DD-r2SCAN predicts that the N–vacancy pair moving on the Si sublattice in diamond cubic silicon (Fd-3m) (path: the lowest for long-range travel, charge 0) (remark: the same calculation in r2SCAN missed its lab check) has a lowest eigenvalue of the saddle-point elastic dipole tensor relative to the orientation-averaged ground state (positive for lattice expansion) of -9.2 eV, a middle principal value of the elastic dipole difference between the transition state and the orientational average of the ground state, positive for expansion of 9.5 eV and a largest principal value of the saddle-point elastic dipole tensor relative to the orientationally averaged ground-state dipole tensor (positive for lattice expansion) of 24.3 eV.

DFT-HSE06 predicts that a Si dangling bond (backed by two Si and one O) with added H near the interface of HfO2/SiO2 on Si(001) (0.6 Å below the upper SiO2/Si(001) interface (interface 1), in the Si) (remark: one site in one model) has a spin-only total magnetic moment of the supercell, charge state 0 of 0.00 μ_B.

RPA@PBEsol//rev-vdW-DF2 gives C40 tantalum disilicide (P6422) (remark: not checked against measurements) a heat of formation of -0.47 eV per atom. Experimentally, it has a formation enthalpy of -28 kcal/mol (C40).

DFT-HSE06 predicts that hydrogen interstitial near the heterointerface of an amorphous HfO2 film on amorphous Al2O3 (depth of 1.9 Å in amorphous Al2O3 from interface 2, 1 O neighbor(s) in charge state +1, 2 Hf neighbor(s) in charge state -1) (remark: one site in one model; a metastable level; the H stays a proton, with its electrons on the stack's own atoms; this method missed its lab check; includes rebonding) has an optical (vertical) transition level ε_opt(0→+1) with respect to the valence band maximum of amorphous HfO2 of 3.10 eV, an E_relax after vertical transition (0 → +1) of 1.36 eV and a 1D configuration coordinate offset ΔQ, charge states +1/0 of 7.5 amu^½ Å.

RPBE ΔSCF on r2SCAN+rVV10 geometries predicts that a C atom (bonded to 3 H and C; one of 9 alike) of gaseous tris(tert-butoxo)bismuth (Bi(OtBu)3) (free gas-phase molecule) (remark: its lab check passed, but lacked some of these elements) has an EB(C 1s) (E_vac = 0, calibrated to one experimental line) of 289.96 eV and a C 1s binding energy shift relative to C bonded to 4 H in gas-phase CH4 of -0.88 eV.

DFT-r2SCAN predicts that wurtzite AlN with Ga on 83.3% of the cation sites (stress-free, one quasi-random Ga40Al8N48 cell, uniform polarization reversal through the layered hexagonal structure) (remark: the same calculation in r2SCAN+rVV10 missed its lab check; real films switch at far lower fields) has an intrinsic Ec from the steepest slope of the path (forward) of 41.8 MV/cm and an Ec,int from the path's maximum slope, backward direction of 41.7 MV/cm.

rev-vdW-DF2//r2SCAN+rVV10 predicts that (2,4-dimethylpentadienyl)(ethylcyclopentadienyl)ruthenium adsorbed on a full inhibitor layer of aniline (bound by aniline → C6H6N* + ½ H2; 1.9 per nm²), less one molecule per cell, on bare Ru(0001) (1.57 nm² cell) (remark: not checked against measurements) has a molecular adsorption energy, E(surface + molecule) − E(surface) − E(molecule) of -1.06 eV.

r2SCAN+rVV10 gives the reaction InMe3 → InMe2* + Me* (InMe3 = trimethylindium) at a full inhibitor layer of (dimethylamino)trimethylsilane (bound by SiMe3(NMe2) → SiC5H14N* + ½ H2; 2.0 per nm²) on Mo(110) (clean surface) (supercell area of 1.54 nm²) (remark: not checked against measurements; the inhibitors move aside, over an unknown barrier; the top may be a constrained point on the way into the layer) a TS energy relative to separated reactants of 0.12 eV.